[r²SCAN+rVV10 with HSE06 band edges] Ir (111) on a Hf-terminated SrHfO₃ (010) substrate: Schottky barrier height for electrons = 3.07 eV
[r²SCAN+rVV10 with HSE06 band edges] P4/mmm MnIr(110) on P-3m1 La2O3(01-11) (remark: this method failed a lab check: a barrier's change between two metals on one substrate): Schottky barrier height for electrons = 2.45 eV, Schottky barrier height for holes = 2.83 eV